DFT results

spin-polarized r²SCAN+rVV10 on geometries relaxed without spin gives a shorted capacitor of polar (Pca21) Hf0.5Zr0.5O2 (001) between Ti-ended TiN(111) electrodes (8 cation planes thick, ordered alloy, rock-salt TiN strained to fit the film, abrupt single-domain model, polarization counted from cubic fluorite, with 1/2 F added for each outermost cation at its top interface, at the top electrode) (remark: the same calculation in r2SCAN+rVV10 missed its lab check; sensitive to spin; includes any change in the interface's bonding) a change in electron Schottky barrier height on polarization reversal (P away from minus toward the electrode) of -0.13 eV.

rev-vdW-DF2 gives the TS geometry for migration of atomic oxygen into Pt(111) (the most weakly bound atom of an adsorbed layer of 4.2 O atoms/nm² (2 per cell), with the others left on the surface, between its most stable site on the surface and that up to 2.15 Å deep) an O vib. freq. (fixed host, lower of 2 modes ⊥ to path) of 608 cm-1 and an O vib. freq. (fixed host, higher of 2 modes ⊥ to path) of 642 cm-1.

rev-vdW-DF2 predicts that Cl adatoms on the stepped Ru(10-15) surface (1.0 Cl atoms/nm², most stable site) has a Cl local vibrational mode (LVM) frequency, lowest of three, host frozen of 62 cm-1, a vibrational wavenumber of Cl in the frozen host (intermediate mode of three) of 151 cm-1 and a highest of the three vibrational frequencies of Cl (host atoms fixed) of 271 cm-1.

RPBE//rev-vdW-DF2 gives the loss of one H atom from adsorbed HCOOH to the Ir(100) surface, leaving HCOO* and H* (remark: not checked against measurements) a reaction energy at infinite separation of the adsorbed species of -0.62 eV.

RPBE on r²SCAN geometries predicts that Sb migration by the vacancy mechanism in Ni2Al3 (space group P-3m1) (on Al's site, paired with a vacancy of Al, rich limits set by the pure elements or spontaneous vacancies, ignoring other compounds) (remark: the same calculation in r2SCAN missed its lab check; an upper bound; diffusion in real samples may be far faster) has a Ni-rich activation energy for diffusion via equilibrium vacancies of 2.35 eV and an Al-rich activation energy for diffusion via equilibrium vacancies of 3.34 eV.

r²SCAN+rVV10 gives wurtzite Zn<sub>0.67</sub>Mg<sub>0.33</sub>O with scandium substituted on 4.17% of cation sites and a compensating cation-vacancy concentration of 2.08% of cation sites (stress-free, one quasi-random Zn29Mg16Sc2O48 cell, uniform polarization reversal through the layered hexagonal structure) a V‡ per cation site of 22.75 Å^3, a ratio of lattice constants c/a at the transition state of 1.349 and a theoretical E<sub>g</sub> (at the transition state) of 2.14 eV.

r2SCAN meta-GGA predicts that an O atom (bonded to 2 In and 2 Ga; 2.66 Å from the defect) at an O vacancy (charge 0; the missing O was bonded to 1 In and 2 Ga; nearest metals In at 1.3 Å, Ga at 1.8 Å, Ga at 2.4 Å, In at 3.3 Å and Zn at 3.5 Å) in a-InGaZnO (In:Ga:Zn = 2:3:1) (remark: such values missed their lab check; a learned potential made the glass; the sign means little, as η is near 1) has a ¹⁷O quadrupolar coupling constant C_Q of -2.63 MHz and a quadrupolar asymmetry parameter η<sub>Q</sub> of 0.96.

DD-PBE0 on HSE06 geometries predicts that a pair made of magnesium at the boron position and carbon at the nitrogen position in zinc-blende boron nitride (charge -1, spin 1/2, about C3v symmetry, nucleus: N with 4 B at 1.54 to 1.58 Å, 2.33 Å from the atom with the most spin, mean of 3 alike) has a ¹⁴N isotropic hyperfine coupling constant of 16.0 MHz, a nitrogen-14 anisotropic hyperfine parameter (A∥ − a)/2 of 3.10 MHz, an e²Qq/h (¹⁴N) of -0.21 MHz and a spin-up minus spin-down electron count in the atom's Voronoi cell of 0.052 electrons.

rev-vdW-DF2 predicts that HN(CH<sub>3</sub>)<sub>2</sub>/RuAl(110) with mixed Al/Ru termination (remark: this method missed its lab check) has a binding energy to the surface (negative if bound) of -1.28 eV and an E<sub>form</sub> (ref. CH<sub>4</sub>(g), NH<sub>3</sub>(g), H<sub>2</sub>(g)) of 0.62 eV.

transition-state theory with Eckart tunneling on ωB97M-V//ωB97X-D3(BJ) gives the gas-phase proton-transfer reaction Nb(CH<sub>3</sub>)<sub>3</sub>Cl<sub>2</sub> + HI → Nb(CH<sub>3</sub>)<sub>3</sub>ClI + HCl (remark: this method missed its lab check on rates) a log10 k<sub>HPL</sub> at 100 °C (k in cm³/molecule/s) of -22.5, a log10 k<sub>HPL</sub> at 200 °C (k in cm³/molecule/s) of -20.6, a log10 k<sub>HPL</sub> at 300 °C (k in cm³/molecule/s) of -19.3 and a log10 k<sub>HPL</sub> at 400 °C (k in cm³/molecule/s) of -18.3.

transition-state theory on RPBE//r²SCAN+rVV10 predicts that the etch step CH2F2(g) → CH2F (on 1 Ge) + F (on 1 Si) (CH2F2 breaking its C-F bond) on bare Si<sub>0.5</sub>Ge<sub>0.5</sub>(100) with buckled dimers (p(2×2)) (1.22 nm² cell) (remark: not checked against measurements; one random arrangement of the alloy) has a log10 of the reaction rate per free site in s⁻¹ from the gas phase at 1 Torr and 25 °C of -10.6, a log10 of the reaction rate per free site in s⁻¹ from the gas phase at 1 Torr and 250 °C of -5.4 and a log10 of the reaction rate per free site in s⁻¹ from the gas phase at 1 Torr and 600 °C of -2.3.

RPBE on rescaled rev-vdW-DF2 geometries predicts that Rh in place of one Ni atom 1.4 Å below the Al-terminated NiAl(100) surface (remark: the same calculation in rev-vdW-DF2 missed its lab check on pure metals; the clean slab may be magnetic) has a substitution energy of Rh for Ni relative to solid Rh and ferromagnetic bulk Ni of -0.77 eV.